r²SCAN predicts that YAu8In2 (space group C2/m) has a perceptual lightness L* of 88, an a* coordinate in CIELAB color space of -1, a b* of 6 and a CIE 1976 a,b chroma of 6.
r²SCAN gives Ti4CuGaN2 (space group #187) an absorptive part ε2 of the interband dielectric function averaged from 800 to 2500 nm of 37.